Simulation summary

adsorbate-free W (110) facet, Cl atom (bonded to 3 W of the surface) of adsorbed atomic Cl, coverage 0.88 per nm² by r2SCAN+rVV10 => shortest bond length Cl-W (to the surface) 2.48 Å, longest bond length Cl-W (to the surface) 2.58 Å, height above the adsorbate-free surface's top heavy atom 1.9 Å